First-principles data

We ran r2SCAN+rVV10 on a rearranged form of amorphous Si3N4 with NH2 and NH, after adsorbing 0.9 HF per nm² (1.16 nm² cell) (remark: a rebuilt layer, which a real surface needn't reach; from a provisional projection; one patch of a glass that a learned potential made) and found that its baseline mean ICOHP per surviving Si–N back bond, prior to modification, surface Si that goes on to bond 1 added F is -8.05 eV and its mean ICOHP of the intact Si–N back bonds after modification, for surface Si bonded to 1 added F is -8.06 eV.
We ran r2SCAN+rVV10 on AlN(10-10), with one OH on each top Al and one H on each top N, after replacing 2.2 OH per nm² by Cl (simulation cell with a 0.93 nm² cross-section parallel to the surface) (remark: from a provisional projection; the starting surface has a lower form) and found that its baseline mean ICOHP per surviving Al–N back bond, prior to modification, surface Al that goes on to bond 1 added Cl is -5.43 eV and its mean ICOHP of the intact Al–N back bonds after modification, for surface Al bonded to 1 added Cl is -5.42 eV.